Crystal; System; Functional; Remark; Result
N2H4* dissociation to 2 NH2* on the Mo(321) surface covered with 2.7 CH2CHCH2 per nm²; periodic surface cell of 1.11 square nanometres; RPBE//rev-vdW-DF2; -; "transition-state energy relative to the separately adsorbed products 3.07 eV; change in apparent activation energy relative to the clean surface, both measured from the gas phase 0.90 eV"
surface step MoO2Br2* + Si* → MoO2Br* + SiBr* on the Si-terminated Mo3Si(110) surface carrying 17.7 preadsorbed Si per nm²; periodic surface cell of 1.35 square nanometres; RPBE//rev-vdW-DF2; "the surface itself rearranges; the layer rearranges into a higher form than its reference, and a lower one may exist; the search may have missed a lower arrangement of the layer; a lower path, on which other bonds change too, may exist"; "transition-state energy relative to the separately adsorbed products 1.42 eV; change in apparent activation energy relative to the clean surface, both measured from the gas phase 1.03 eV"
reaction Si3H8* → SiH3SiH2SiH2* + H* on Ni/Si-terminated NiSi(111) precovered with 1.9 (Cp) per nm²; periodic surface cell of 1.54 square nanometres; RPBE//rev-vdW-DF2; getting through the layer probably has a higher barrier; "transition-state energy relative to the separately adsorbed products 1.52 eV; transition-state energy referenced to the vapour-phase reactant 0.62 eV"
SiH3CH3* → CH3* + SiH3* on silicon-terminated tetragonal MoSi2(112) with 12.1 preadsorbed O/nm²; periodic surface cell of 1.24 square nanometres; RPBE//rev-vdW-DF2; "the surface itself rearranges; the layer rearranges into a higher form than its reference, and a lower one may exist; the layer has a lower arrangement that the search missed; may include a further rebuilding of the surface; only an estimate, as no saddle converged"; transition-state energy relative to the separately adsorbed products 2.02 eV
SiH3Cl* → SiH2Cl* + H* on Co/Si-terminated CoSi(100) with 1.9 EtCp/nm² preadsorbed; periodic surface cell of 1.56 square nanometres; optB88-vdW//rev-vdW-DF2; the same calculation in rev-vdW-DF2 missed its lab check on clean surfaces' barriers; "transition-state energy relative to the separately adsorbed products 0.36 eV; transition-state energy referenced to the vapour-phase reactant -1.14 eV"